According to r2SCAN, Cr$_5$S$_9$ (R$\bar{3}$m) (remark: the magnetic order is undecided) has a total magnetic moment per atom of 0.7 μB/atom.